DFT results

When hexagonal N3Nb2Ta (P-6m2, No. 187) is calculated with LAK, the D(E) averaged from about 0.4 eV below to about 0.4 eV above E_F is 0.066 states/eV per atom.